Calculated properties

The ligand transfer F* + HCl → Cl* + HF, which hands Cl to a top Al atom (originally bonded to 5 F) on α-AlF3, (11-20) surface (1.39 nm² surface cell) was studied in r2SCAN+rVV10, where its bond length of the newly formed Cl–Al bond in the product state equals 2.10 Å.